Simulation summary

Calculations on NaLi2O3 (R32) with RPA@r²SCAN (remark: doubtful: the cell and its end members may not have kept one structure) yield an energy of mixing from LiO and NaO in the P-6m2 structure of 111.3 meV/atom. With r²SCAN+D3(BJ)-ATM, we obtain for Na5LiO6 (R32) (remark: doubtful: the cell and its end members may not have kept one structure) an energy of mixing from LiO and NaO in the P-6m2 structure of 67.68 meV/atom.